Q: What does rMS-RPBEl give for Ti2NbSn (Fm-3m)?
A: The E_f is -0.3 eV/atom.

Q: What does PET-MAD-S 1.6 (machine-learned potential) give for HgMg2S2Te (P3m1)?
A: The single-crystal elastic constant C44 is 14.38 GPa, the Poisson's ratio (Hill) is 0.345, the longitudinal wave speed cL in a polycrystal is 3.954 km s⁻¹, the polycrystalline shear wave velocity is 1.925 km s⁻¹ and the θD^el is 214.8 K.